Cs2WO2F4 (C2/m), (010) surface, 12.3 Å film | HISS | calculated Eg 5.03 eV
IrPTe(001) slab (Pbca), 18.3 Å slab | DFT (r2SCAN) | EA 4.30 eV
cubic BaFeO3 (Pm-3m), Lu substituting for Ba, 1 in 8 | DFT (PBEsol) | substitution energy E_sub -1.73 eV
ErH3O3(0001) slab (P63/m), 3.5 Å slab | DFT (PBEsol) (remark: not the ground state) | highest spin magnetic moment among all atomic sites 2.864 μB
SnMoSe4 (Cm), sheet, 1 layer | rVV10 | workfunction 5.49 eV
ZrSnS3Se (Cm) | HSE06+D3(BJ) | calculated largest energy gap near the Fermi level 0.731 eV | calculated energy gap between occupied and unoccupied states 0.731 eV
Fr2KCdF6 (I4/m) | r2SCAN+D3(BJ)-ATM (remark: doubtful: the average over energy may be far from the value at the Fermi level itself, and can even change the other way) | DOS within ~0.4 eV of EF 0.570 states/eV per atom
AlGa3Te3Se (Cm) | rev-vdW-DF2 | calculated Eg 0.48 eV